At the Boltzmann equation in r2SCAN+rVV10 level, Sn$_{19}$Zn$_4$Ba$_4$ (space group I$\bar{4}$3m, no. 217) (temperature: 300) shows a mean phonon Γ/ω (r2SCAN+vdW, 300 K) of 1.7 %. At the r2SCAN level, RhBO3 (space group R-3c) shows a V/N of 9.0 Å3/atom. At the r2SCAN level, AlIrSc$_2$ (space group F$\bar{4}$3m, no. 216) shows an elastic shear modulus of 56 GPa and a Young's modulus of 148 GPa. At the r2SCAN level, Ga$_2$BeHf (space group P4/mmm, no. 123) shows a Fermi velocity (RMS average) of 10.93 10⁵ m/s, a plasma frequency along the a axis of 6.36 eV, a Drude plasma frequency for E ∥ b of 6.36 eV and a plasma frequency ω$_p$ along c of 6.39 eV. At the r2SCAN level, Hf3InN (space group Cmcm) shows an elastic shear modulus of 85 GPa and a Young's modulus of 213 GPa. At the r2SCAN level, Al$_3$RuMn$_5$B$_6$ (space group Amm2, no. 38) shows a bulk elastic modulus of 159 GPa. According to r2SCAN, Al$_8$ZnNi$_6$Tb$_2$Si (space group Cmmm, no. 65) has a V/N of 14.9 Å3/atom. At the r2SCAN level, Ta$_2$Ti$_2$Ba$_3$KO$_{12}$ (space group P$\bar{4}$m2, no. 115) shows a net magnetization of 0.00 μB per atom. According to r2SCAN+D4, the (01$\bar{1}$3) HfSeS surface (space group P3m1, no. 156) has an E$_{surf}$ of 0.44 J/m2. At the perturbation theory (r2SCAN) level, MoGa$_2$O$_6$ (space group P4$_2$/mnm, no. 136) shows an ε$_∞$ used in AMSET of 6.0. According to HSE06, PbGeTe2 (space group R3m) has a calculated smallest direct band-gap energy E$_g$,dir of 1.25 eV. At the HSE06 level, Ge2Se3 (space group Cmcm) shows a calculated band gap of 1.53 eV. In the lab, Ge2Se3 (amorphous) shows an optical gap of 1.8 eV. At the AMSET without the carriers' screening of phonons (r2SCAN's bands fitted to HSE06's, with spin-orbit coupling) level, Se$_5$S (space group C2/c, no. 15) (temperature: 600, bands: hse06, carriers: electrons, doping: 19) shows an electron mobility at 600 K (AMSET) of 68 cm²/Vs, an AMSET electron mobility along the second-best axis at 600 K of 33 cm²/Vs, a POP share of the total electron scattering rate at 600 K (pure crystal) of 53 %, an electron POP scattering rate at 600 K (undoped crystal) of 27.1 per ps, a μ$_n$ from AMSET at 600 K and 10¹⁹ electrons/cm³ of 40 cm²/Vs and an electron conductivity σ$_n$ at 600 K (10¹⁹ electrons/cm³, AMSET) of 63 S/cm. According to r2SCAN, the (001) CaO$_2$ surface (space group I4/mmm, no. 139) has an ionization potential of 5.63 eV. According to r2SCAN, at 0 K, by one route, TiCoO$_3$ (space group R3c, no. 161) has a P$_{sp}$ of 106.1 μC/cm2. According to r2SCAN+rVV10, SbBO$_6$Te (space group P31c, no. 159) has a bulk elastic modulus of 70 GPa. According to r2SCAN, Mo$_2$NbKSi$_6$N$_{12}$ (space group R32, no. 155) has a ρ of 4.15 g/cm3, a decomposition energy ΔE$_d$ (compound minus competing phases) of -31 meV atom⁻¹ and a cohesive energy of the solid of 5.89 eV atom⁻¹. According to r2SCAN+DMFT at 600 K with a fixed double counting, paramagnetic, with an assumed rate for phonons, LuCoGe (space group P-62m) (double counting: fixed, bands: r2scan, kelvin: 600) (remark: with mostly assumed scattering) has an electrical resistivity at 600 K from dynamical mean-field theory of 90 uOhm cm. At the HSE06 level, Li$_2$SiS$_3$ (space group Cmc2$_1$, no. 36) shows a calculated smallest direct band-gap energy E$_g$,dir of 4.36 eV. At the r2SCAN level, CdRb$_2$Ge (space group Cmcm, no. 63) shows a formation enthalpy of -0.19 eV atom⁻¹. According to r2SCAN, CaTeO4 (space group Pbcn) has a bulk elastic modulus of 95 GPa. According to r2SCAN+rVV10, LiAuGa2Te4 (space group I-42m) (temperature: 300) has a κ$_L$ along c at 300 K (r2SCAN-BTE) of 0.46 W/mK. According to optB86b-vdW, MgS$_2$O$_6$Cl$_2$ (space group P$\bar{3}$, no. 147) has a calculated band gap of 4.60 eV. According to r2SCAN, MoWSe$_4$ (space group P$\bar{6}$m2, no. 187) (carriers: electrons, per-atom: 0.05) has a r2SCAN-calculated critical temperature for superconductivity at an electron doping level of 0.05 per atom of 10.4 K, a superconducting critical temperature T$_c$ at an electron doping of 0.05 per atom (anisotropic theory, r2SCAN) of 10.3 K, a λ (r2SCAN, electron doping of 0.05 e/atom) of 1.11 and a logarithmic average phonon frequency ω$_{log}$ at a doping of 0.05 electrons per atom in r2SCAN of 10.9 meV.